crystal & space group & method & result \\
\hline
RbAgTl₂BrCl₃ & Pm & PET-OMAD-S (machine-learned potential) & E_form -1.05 eV atom⁻¹ \\
ZrPtPd₂ & P4/mmm & LDA & volume 15.3 Å³ per atom \\
Cs2Y2MgCdSe6 & Amm2 & r²SCAN0 & calculated bandgap 4.33 eV \\
CuGePO & R3m & HSE06 & calculated bandgap 1.70 eV \\